Computed values

hexagonal Co<sub>3</sub>N, opposite spins on successive (0001) layers
functional: PBEsol+SOC
remark: doubtful: it includes the strain energy of another functional's geometry
total energy with respect to the ferromagnetically initialised solution: 31.10 meV per Co atom